Computed values

| Formula | Space group | System | Functional | Remark | Result |
|---|---|---|---|---|---|
| monoclinic hafnium oxide | P2$_{1}$/c, #14 | P-on-O substitution, on the O site with 4 Hf neighbours at a mean 2.20 Å, net spin 1 μB at charge +4 and 0 μB at charge +3 | r2SCAN | it has rearranged away from the named sites; one charge is never the lowest (negative U) | mass-weighted displacement ΔQ between charge states +4 and +3 2.42 amu^½ Å; maximum atomic displacement between charge states +4 and +3 0.11 Å |
| diamond cubic silicon | - | Sc on a lattice site, net spin 1 μB at charge 0 and 0 μB at charge -1 | HSE06 | - | mass-weighted displacement ΔQ between charge states 0 and -1 3.70 amu^½ Å; maximum atomic displacement between charge states 0 and -1 0.43 Å |
| low quartz (silica) | - | B-on-Si substitution, net spin 1 μB at charge 0 and 0 μB at charge -1 | HSE06 | - | mass-weighted displacement ΔQ between charge states 0 and -1 4.40 amu^½ Å; maximum atomic displacement between charge states 0 and -1 0.63 Å |
| 4H-silicon carbide | P6$_{3}$mc, #186 | F-on-C substitution, on the quasi-cubic site of C, net spin 0 μB at charge +3 and 1 μB at charge +2, in a metastable form at charge +3 | HISS | one charge is never the lowest (negative U) | mass-weighted displacement ΔQ between charge states +3 and +2 2.76 amu^½ Å; maximum atomic displacement between charge states +3 and +2 0.52 Å |
| beta-silicon nitride | - | Rh-on-Si substitution, net spin 3 μB at charge -2 and 2 μB at charge -3, in a metastable form at charge -3 | r2SCAN | one charge is never the lowest (negative U) | mass-weighted displacement ΔQ between charge states -2 and -3 6.34 amu^½ Å; maximum atomic displacement between charge states -2 and -3 0.73 Å |
| wurtzite gallium nitride | P6$_{3}$mc, #186 | vacancy-H pair (V$_{\mathrm{N}}$–H$_{\mathrm{i}}$), net spin 1 μB at charge +1 and 0 μB at charge 0 | r2SCAN | one charge is never the lowest (negative U) | mass-weighted displacement ΔQ between charge states +1 and 0 3.21 amu^½ Å; maximum atomic displacement between charge states +1 and 0 0.44 Å |